Calculations on 1 Al_Mg + 1 Li_Mg in 16-formula-unit rock-salt MgO (lowest-energy configuration found, zero stress, space group I4/mmm, pseudocubic axes with a ≤ b ≤ c) with LDA (remark: not checked against measurements) yield a unit cell parameter a of 4.137 Å, a b-axis length of 4.137 Å, a c of 4.150 Å and a V/f.u. of 17.75 Å3. With HSE06, we obtain for HfO2:(Ca,Ta) in the polar Pca2₁ phase, on 6.25% and 12.5% of cation sites respectively (no applied stress, one SQS realization with cell contents Hf26Ta4Ca2O64) (remark: not checked against measurements) an a lattice parameter of 5.249 Å, a b-axis lattice constant of 5.029 Å and a lattice parameter c of 5.078 Å. Calculations on perovskite CaTiO3 with 1 La_Ca and 1 Na_Ca substitutions in 8 formula units (lowest in energy of the configurations tested, no applied stress, space group Pm, referred to pseudocubic axes a ≤ b ≤ c) with LDA (remark: not checked against measurements) yield a unit cell parameter a of 3.776 Å, a b-axis length of 3.783 Å, a c of 3.784 Å and a V/f.u. of 54.04 Å3. Calculations on (Mg, V) co-doped layered hexagonal AlN with 8.33% Mg and 4.17% V on the cation sites, layers held flat (no applied stress, one SQS realization with cell contents Al42Mg4V2N48) with r²SCAN (remark: not checked against measurements) yield an a lattice parameter of 3.315 Å and a lattice parameter c of 4.163 Å. Calculations on perovskite SrZrO3 with 1 Sc for Zr and 1 interstitial H in 8 formula units (lowest arrangement found, stress-free, space group P1, pseudocubic axes a ≤ b ≤ c) with LDA (remark: not checked against measurements) yield a unit cell parameter a of 4.043 Å, a b-axis length of 4.061 Å, a c of 4.062 Å, a V/f.u. of 66.69 Å3, a mean bridging-anion bond angle between neighbouring octahedra of 153.8 degrees and a largest absolute difference between a cell angle and 90° of 0.8 degrees. With PBEsol, we obtain for polar o-phase ZrO2 (Pca21, No. 29) with S at an anion-site fraction of 1.56% (fully relaxed Zr32O63S supercell) (remark: not checked against measurements) an a lattice parameter of 5.273 Å, a b-axis lattice constant of 5.068 Å and a lattice parameter c of 5.077 Å. Calculations on zinc blende AlN with Sr on 8.33% of the cation sites and Sn on 8.33% of the cation sites (stress-free, one quasi-random Al40Sr4Sn4N48 cell) with LDA (remark: not checked against measurements) yield an a lattice parameter of 4.474 Å. With r²SCAN, we obtain for ZB BeO containing 8.33% magnesium (cation basis) (no applied stress, one SQS realization with cell contents Be44Mg4O48) (remark: not checked against measurements) an a lattice parameter of 3.862 Å. With r2SCAN+rVV10, we obtain for Al0.75Sc0.25N:Be,O (layered hexagonal, planarity enforced, Be = 8.33% of cations, O = 8.33% of anions) (no applied stress, one SQS realization with cell contents Al32Sc12Be4N44O4) (remark: not checked against measurements) an a lattice parameter of 3.349 Å and a lattice parameter c of 4.307 Å. With r2SCAN+rVV10, we obtain for chromium-doped GaN, rocksalt phase, doping level 4.17% of cation sites (no applied stress, one SQS realization with cell contents Ga46Cr2N48) (remark: not checked against measurements) an a lattice parameter of 4.208 Å. Calculations on AlN:Y (33.3 cat%), layered hexagonal structure with the layers fixed flat (pinned to the wurtzite polymorph's (0001) surface mesh, biaxial in-plane strain of +1%, cation disorder from a single Al32Y16N48 SQS) with r2SCAN+rVV10 (remark: not checked against measurements) yield an a lattice parameter of 3.379 Å and a lattice parameter c of 4.816 Å. With LDA, we obtain for ZB BeO containing 16.7% magnesium (cation basis) (no applied stress, one SQS realization with cell contents Be40Mg8O48) (remark: not checked against measurements) an a lattice parameter of 3.888 Å. With LDA, we obtain for layered hexagonal (held flat) Al0.67Sc0.33N with Y on 16.7% of the cation sites (clamped to the wurtzite phase's (0001) plane at 0% biaxial strain, one quasi-random Al24Sc16Y8N48 cell) (remark: not checked against measurements) an a lattice parameter of 3.392 Å and a lattice parameter c of 4.540 Å. Calculations on layered hexagonal (held flat) GaN with Sr on 8.33% of the cation sites and Hf on 8.33% of the cation sites (stress-free, one quasi-random Ga40Sr4Hf4N48 cell) with LDA (remark: not checked against measurements) yield an a lattice parameter of 3.394 Å and a lattice parameter c of 4.679 Å. With r2SCAN+rVV10, we obtain for rocksalt-structured Al0.67Sc0.33N with 4.17% of its cation sites taken by Mg and 4.17% by Ti (no applied stress, one SQS realization with cell contents Al28Sc16Ti2Mg2N48) (remark: not checked against measurements) an a lattice parameter of 4.231 Å. Calculations on perovskite NaTaO3 ((110) film at 0% biaxial strain, space group P-1, pseudocubic axes a ≤ b) with r2SCAN+rVV10 (remark: not checked against measurements) yield a unit cell parameter a of 3.865 Å, a b-axis length of 3.872 Å, a c of 3.867 Å, a V/f.u. of 57.87 Å3, a mean bridging-anion bond angle between neighbouring octahedra of 155.5 degrees and a largest absolute difference between a cell angle and 90° of 0.4 degrees. With RPBE, we obtain for ZrPtGa (space group P-62m) (remark: the lattice has imaginary phonons at 295 K in one or more functionals) a unit-cell parameter a of 7.231 Å and a c of 3.6249 Å. With r²SCAN, we obtain for polar Pca2₁ HfO2 containing Lu on 6.25% of cation sites together with compensating O-site vacancies on 1.56% of O sites ((111) layer biaxially strained by 0%, one Hf30Lu2O63 quasirandom cell, no configurational averaging) (remark: not checked against measurements) an a lattice parameter of 5.250 Å, a b-axis lattice constant of 5.041 Å and a lattice parameter c of 5.090 Å. Calculations on (Sr, Si) co-doped layered hexagonal GaN with 4.17% Sr and 4.17% Si on the cation sites, layers held flat (no applied stress, one SQS realization with cell contents Ga44Sr2Si2N48) with r²SCAN (remark: not checked against measurements) yield an a lattice parameter of 3.333 Å and a lattice parameter c of 4.743 Å. With r2SCAN+rVV10, we obtain for rock salt AlN with Mg on 6.25% of the cation sites and compensating vacancies on 2.08% of the N sites (stress-free, one quasi-random Al45Mg3N47 cell) (remark: not checked against measurements) an a lattice parameter of 4.057 Å. With PBEsol, we obtain for Na-doped KTaO3 perovskite (4 Na replacing K per 8 f.u.) (one quasi-random cell, stress-free, space group Pmmm, pseudocubic axes a ≤ b ≤ c) (remark: not checked against measurements; functionals give different space groups) a unit cell parameter a of 3.962 Å, a b-axis length of 3.964 Å, a c of 3.965 Å, a V/f.u. of 62.28 Å3 and a mean bridging-anion bond angle between neighbouring octahedra of 174.7 degrees. With r²SCAN, we obtain for rock salt GaN with Ca on 4.17% of the cation sites and Sn on 4.17% of the cation sites (stress-free, one quasi-random Ga44Ca2Sn2N48 cell) (remark: not checked against measurements) an a lattice parameter of 4.267 Å. Calculations on Hf0.5Zr0.5O2:(Zn,W) in the polar Pca2₁ phase, on 6.25% and 6.25% of cation sites respectively (no applied stress, one SQS realization with cell contents Hf14Zr14Zn2W2O64) with r2SCAN+rVV10 (remark: not checked against measurements) yield an a lattice parameter of 5.243 Å, a b-axis lattice constant of 5.017 Å and a lattice parameter c of 5.052 Å. Calculations on perovskite SrTiO3 with 4 Ba for Sr in 8 formula units (one quasi-random cell, (110) film clamped to the lattice of SrRuO3, space group Ama2, pseudocubic axes a ≤ b) with r2SCAN+rVV10 (remark: not checked against measurements; functionals give different space groups; for one orientation of the dopants) yield a unit cell parameter a of 3.944 Å, a b-axis length of 3.944 Å, a c of 3.910 Å, a V/f.u. of 60.82 Å3, a mean bridging-anion bond angle between neighbouring octahedra of 174.7 degrees and a largest absolute difference between a cell angle and 90° of 1.0 degrees. Calculations on ZB GaN containing 16.7% chromium (cation basis) (no applied stress, one SQS realization with cell contents Ga40Cr8N48) with r2SCAN+rVV10 (remark: not checked against measurements) yield an a lattice parameter of 4.494 Å. Calculations on B3-type AlN with cation-site occupancies of 8.33% Sr and 8.33% Si (no applied stress, one SQS realization with cell contents Al40Sr4Si4N48) with PBEsol (remark: not checked against measurements) yield an a lattice parameter of 4.449 Å. Calculations on layered hexagonal Zn0.67Mg0.33O with Ge donors on 4.17% of the cation sublattice and compensating metal-site vacancies on 4.17% of it, flat layers imposed (no applied stress, one SQS realization with cell contents Zn28Mg16Ge2O48) with r2SCAN+rVV10 (remark: not checked against measurements) yield an a lattice parameter of 3.435 Å and a lattice parameter c of 4.315 Å. With r²SCAN, we obtain for ZnO:Be (8.33 cat%), layered hexagonal structure with the layers fixed flat (pinned to the wurtzite polymorph's (0001) surface mesh, biaxial in-plane strain of +1%, cation disorder from a single Zn44Be4O48 SQS) (remark: not checked against measurements) an a lattice parameter of 3.220 Å and a lattice parameter c of 4.868 Å. With r²SCAN, we obtain for B3-type AlN with cation-site occupancies of 12.5% Li and 12.5% Ta (no applied stress, one SQS realization with cell contents Al36Li6Ta6N48) (remark: not checked against measurements) an a lattice parameter of 4.450 Å. Calculations on B3-type ZnO with cation-site occupancies of 25% Na and 25% In (no applied stress, one SQS realization with cell contents Zn24Na12In12O48) with r2SCAN+rVV10 (remark: not checked against measurements) yield an a lattice parameter of 4.752 Å. With LDA, we obtain for layered hexagonal (held flat) Al0.75Sc0.25N with Zn on 4.17% of the cation sites and Hf on 4.17% of the cation sites (stress-free, one quasi-random Al32Sc12Hf2Zn2N48 cell) (remark: not checked against measurements) an a lattice parameter of 3.398 Å and a lattice parameter c of 4.245 Å. Calculations on perovskite LaLuO3 ((111) film at -2% biaxial strain, space group P21/c, pseudocubic axes a ≤ b ≤ c) with PBEsol (remark: not checked against measurements) yield a unit cell parameter a of 4.082 Å, a b-axis length of 4.130 Å, a c of 4.130 Å, a V/f.u. of 69.53 Å3, a mean bridging-anion bond angle between neighbouring octahedra of 142.4 degrees and a largest absolute difference between a cell angle and 90° of 2.1 degrees.